Calculated properties

| Formula | Symmetry | Theory | Maximum ρλ over the transport axes [×10⁻¹⁶ Ω m²] |
|---|---|---|---|
| Ba2RuPtGa6 | R-3m | r2SCAN meta-GGA | 40.3 |